DFT results

## clean Ru(0001), MoOF4 adsorbed, 1.01 nm² of surface per supercell
rev-vdW-DF2//r2SCAN+rVV10 results
remark: this method missed its lab check on desorption; the adsorbed molecule has a nearly broken bond
molecular adsorption energy (negative if bound): -1.83 eV

## wurtzite GaN [P6₃mc], B substituting for Ga, Δμi = 0 for all elements, relative to the elemental phases
DFT-HSE06 results
remark: not checked against measurements
formation energy with Fermi level in mid gap: 0.58 eV
most stable charge with Fermi level in mid gap: 0.00 e
formation energy with Fermi level at valence band top (charge 0): 0.58 eV

## diamond-cubic Ge, As–F defect pair (As(Ge)–Fᵢ), at the measured lattice, charge 0, atom: F with 4 Ge at 2.02 to 2.52 Å, part of the defect
HSE06 ΔSCF on r2SCAN geometries results
remark: such values missed their lab check, which had only other elements; one k-point can split like atoms by about 0.3 eV
core-level F 1s binding-energy shift (relative to interstitial F at charge -1): 1.02 eV

## polar orthorhombic (Pca21) Hf0.5Zr0.5O2 with N on 3.12% of the anion sites and compensating vacancies on 1.56% of the O sites, stress-free, one quasi-random Hf16Zr16O61N2 cell, uniform polarization reversal with the polar and spacer layers swapping roles
DFT (LDA) results
remark: not checked against measurements
switching barrier: 63.3 meV per formula unit
energy of the reversed state relative to the start, with the dopants left in place: 36.9 meV per formula unit
spontaneous polarization (half the charge switched along c): 54.2 μC/cm²

## dissociation of adsorbed TiI into adsorbed Ti and adsorbed I on the Si-terminated (111) surface of C54 TiSi₂
RPBE//rev-vdW-DF2 results
remark: this method puts whole depositions too far uphill
reaction energy (each species adsorbed separately): 0.96 eV

## surface step CH₂CH* + O* → CH₂C* + OH* on the (321) face of molybdenum
RPBE//rev-vdW-DF2 results
remark: not checked against measurements
reaction energy (each species adsorbed separately): 0.10 eV

## fluorite CaF₂, H–H defect pair (Hᵢ–Hᵢ), charge 0, atom: F with 4 Ca at 2.33 to 2.39 Å, 2.0 Å from the defect
r2SCAN ΔSCF results
remark: such values missed their lab check, which had only other elements
core-level F 1s binding-energy shift (relative to the perfect crystal): -0.02 eV
initial-state part of the F 1s shift (relative to the perfect crystal): 0.07 eV
final-state (screening) part of the F 1s shift (relative to the perfect crystal): -0.09 eV

## monoclinic HfO₂ [P2₁/c], Al–N defect pair (Al(Hf)–N(O)), charge +1, spin 1/2, on the O site with 3 Hf at a mean 2.08 Å, about C1 symmetry, nucleus: Al with 4 O at 1.86 to 1.89 Å and 1 N at 1.88 Å, part of the defect, 1.88 Å from the atom with the most spin
r2SCAN on HSE06 geometries results
remark: this charge is never the stable one; the isotropic part lacks core polarization
isotropic ²⁷Al hyperfine coupling a: -30.6 MHz
axial ²⁷Al hyperfine coupling b (A∥ = a + 2b): 1.07 MHz

## (40-43) twin boundary in WC-type WC
DFT-r2SCAN results
shortest C-C distance: 1.48 Å
shortest C-W distance: 2.10 Å
shortest W-W distance: 2.62 Å

## amorphous WO3 with 4.1 OH per nm² (a model of tungsten's native oxide), reaction O-H* + Hf(MeCp)2Me(OMe) → O-Hf(MeCp)2(OMe)* + CH4 (Hf(MeCp)2Me(OMe) = methoxo(methyl)bis(methylcyclopentadienyl)hafnium), 1.46 nm² cell, gas at 10 Pa
transition-state theory on r2SCAN+rVV10 results
remark: this method missed its lab check on sticking probabilities; an approximate top, which may be no true saddle; one patch of a glass that a learned potential made
log10 of the prefactor of the reaction from the adsorbed state in s⁻¹ (250 °C): 15.4
log10 of the rate constant of the reaction from the adsorbed state in s⁻¹ (250 °C): 10.5

## adsorbed Cu cluster of size n = 2 on Cu(100), lowest-lying isomer found, unreacted with the support
r2SCAN+rVV10 results
remark: this method missed its lab check
binding energy per atom against isolated adatoms (positive if bound): 0.18 eV
energy to detach one atom as an isolated adatom: 0.37 eV
energy per atom relative to the bulk metal: 0.54 eV
binding energy per atom against free atoms (positive if bound): 3.60 eV

## bixbyite In₂O₃ [Ia3̄], Ti substituting for In, In position of site symmetry C2, defect charge +1, defect density 1E20/cm³, electron-phonon scattering not included
PBEsol (partly with r2SCAN force constants) + T-matrix and Boltzmann transport results
remark: the same calculation in r2SCAN missed its lab check on dopants that give free carriers; the defect's scattering is probably a little low
lattice thermal conductivity at 200 K: 19.9 W/(m K)
lattice thermal conductivity at 400 K: 8.80 W/(m K)
lattice thermal conductivity at 600 K: 5.90 W/(m K)

## aqueous cleavage of the Ge-O bond of GeH(GeH3)2-OH (a cluster model of germanium) by HF with H3O⁺, explicit solvation by 3 extra waters, 1 molar etchant in preassociated form, associative channel
ωB97M-V/C-PCM//B3LYP-D4 results
remark: this method missed its lab check; the change with temperature is unreliable; rough, as its top isn't a saddle
log10 of the Eyring rate per bond in s⁻¹ (80 °C, 1 mol/L of preassociated etchant): 7.4

## surface reaction W(C₂H₅)F₃_ads → WF₃_ads + C₂H₅_ads over W(110)
r2SCAN+rVV10//rev-vdW-DF2 results
remark: the same calculation in rev-vdW-DF2 missed its lab check
activation barrier from the adsorbed reactant: 0.59 eV

## glassy InGaZnO₄, O atom (bonded to 1 In and 2 Ga; to 1 In, 2 Ga and 1 Zn without the defect; 3.65 Å from the defect) at an O vacancy (charge +2; the missing O was bonded to 1 In and 3 Zn; nearest metals Zn at 2.2 Å, In at 2.2 Å, Zn at 2.4 Å, Zn at 2.5 Å and Zn at 3.3 Å)
LAK on r2SCAN geometries results
remark: such values missed their lab check; a learned potential made the glass
quadrupole coupling C_Q of ¹⁷O: 4.62 MHz

## gas-phase reaction In(Me-amd) + H2O → In(OH) + HMe-amd, Me-amd: N,N'-dimethylacetamidinato
PBE0-D3(BJ) results
magnitude of the transition state's imaginary frequency: 62 cm-1
O-H distance in the transition state (breaking bond): 1.037 Å
In-N distance in the transition state (breaking bond): 3.003 Å
N-H distance in the transition state (forming bond): 1.570 Å
In-O distance in the transition state (forming bond): 2.429 Å

## amorphous Ta₂O₅ with 4.7×10¹⁴ OH/cm², reaction BuPO3H2 → O2P(OH)Bu* + H* (by O-H scission; BuPO3H2 = butylphosphonic acid), cell footprint 1.27 nm², gas pressure set to 10 Pa
transition-state theory on rev-vdW-DF2//r2SCAN+rVV10 results
remark: this method missed its lab check on sticking probabilities; one patch of a glass that a learned potential made; the product can fall back, so it assumes a further step that takes 1 s; the slab has a lower form; with estimated vibrations
log10 of the net rate per site in s⁻¹, ignoring competing reactions (150 °C): -2.9
log10 of the net rate per site in s⁻¹, ignoring competing reactions (250 °C): -2.2
log10 of the net rate per site in s⁻¹, ignoring competing reactions (350 °C): -2.7
log10 of the net rate per site in s⁻¹, ignoring competing reactions (450 °C): -4.5

## gaseous MoClF4
ωB97X-D3(BJ) results
dipole moment: 0.10 D

## decomposition of surface-bound Ti(C₂H₅)Br₃ to surface-bound TiBr₃ and C₂H₅ on aluminum-terminated Al₃Ti(110)
r2SCAN+rVV10//rev-vdW-DF2 results
remark: the same calculation in rev-vdW-DF2 missed its lab check
activation barrier from the adsorbed reactant: 0.45 eV

## the gas-phase dissociative electron attachment e⁻ + AlH2(tBu) → AlH(tBu)⁻ + H
ωB97M-V//ωB97X-D3(BJ) results
remark: not checked against measurements
thermochemical threshold energy at 0 K: 2.45 eV

## NiAl(110) (clean surface), surface Ni atom (bonded to 6 Al and 4 Ni, and to C of the adsorbate; 0.1 Å below the adsorbate-free surface's top heavy atom; one of 2 alike) beside reacted GaMe3 (split into C2H6Ga (on Ni) and CH3 (on Al and Ni)), θ = 1.08 nm⁻²
PBEsol ΔSCF on r2SCAN+rVV10 geometries results
remark: its lab check passed, but had no case like this; other products may be lower
core-level Ni 2p3/2 binding energy (from the Fermi level, calibrated to one measured line): 852.60 eV
core-level Ni 2p3/2 binding-energy shift (relative to the substrate's own line): -0.27 eV

## Ir(111) surface reaction H* + Zn(C₂H₅)* → C₂H₆* + Zn*
rev-vdW-DF2 results
Zn-C distance in the transition state (breaking bond): 2.17 Å
C-H distance in the transition state (forming bond): 1.58 Å
magnitude of the transition state's imaginary frequency (rigid slab): 1113 cm-1
net Bader charge on the adsorbate in the transition state: 0.51 e
zero-point correction to the forward barrier: -0.06 eV

## c-BP, Fe substituting for B, Δμi = 0 for all elements, relative to the elemental phases
DFT-HSE06 results
remark: a hybrid suits this metal reservoir poorly; not checked against measurements
formation energy with Fermi level in mid gap: 3.54 eV
most stable charge with Fermi level in mid gap: 0.00 e
formation energy with Fermi level at valence band top (charge +1): 2.97 eV
formation energy with Fermi level at valence band top (charge 0): 3.54 eV
formation energy with Fermi level at valence band top (charge -1): 5.05 eV

## Al [Fm-3m], cleavage through a sheet of Au on Al sites in the (111) plane, 3.63 Au per nm² or 1 per 4 primitive cells of the plane, neutral cell, cut between atomic planes 2.30 Å apart
DFT-r2SCAN results
remark: not checked against measurements
change in the rigid work of separation per Au atom (from the pure crystal's): -0.26 eV
peak traction (in rigid separation): 12.7 GPa
relative change in the peak traction (from the pure crystal's): -7.0 %